DFT results

MnAl6Sn2 [P-62m]; MACE-MPA-0 (machine-learned potential); E_f: 0.0 eV per atom
BaMoO4 [I41/amd]; HSE06 hybrid DFT; E_f: -2.6 eV per atom; vs expt.: BaMoO4 (I41/a): formation enthalpy -373.8 kcal/mol (298 K)
TaSn4S7Se3 [P3m1]; HSE06+D3(BJ) (remark: doubtful: it includes the strain energy of another functional's geometry); E_f: -0.6 eV per atom
Y2TiAu6 [P6/mmm]; HSE06 hybrid DFT (remark: doubtful: it includes the strain energy of another functional's geometry); E_f: -0.5 eV per atom
cubic KCdF3; r2SCAN+rVV10; E_f: -2.7 eV per atom
MgCo2Si [Fm-3m]; HSE06 hybrid DFT (remark: doubtful: it includes the strain energy of another functional's geometry); E_f: -0.1 eV per atom
Ba4PbSeI2 [P2/m]; MS1 (remark: doubtful: it includes the strain energy of another functional's geometry); E_f: -1.6 eV per atom
IrNi4Ag3 [P3m1]; DFT (PBEsol); E_f: 0.2 eV per atom
Cs2Rb2TeSe [Imma]; DFT (PBEsol); E_f: -1.0 eV per atom
MgSn5Te6 [C2/m]; optPBE-vdW (remark: doubtful: it includes the strain energy of another functional's geometry); E_f: -0.4 eV per atom
chalcopyrite CdGeAs2; DFT (PBEsol); E_f: -0.1 eV per atom; vs expt.: formation enthalpy -64.8 kJ/mol, or -0.168 eV/atom
Al3B5N8 [P-6m2]; DFT-LDA (remark: doubtful: it includes the strain energy of another functional's geometry); E_f: -0.7 eV per atom
V2W5 [C2/m]; r2SCAN meta-GGA; E_f: -0.1 eV per atom
BaLa2Pt [R-3m]; AM05; E_f: -0.5 eV per atom
Co3AgAl4 [Im-3m]; MACE-MPA-0 (machine-learned potential); E_f: -0.4 eV per atom
LiBi2NbO6 [R3]; BEEF-vdW; E_f: -1.9 eV per atom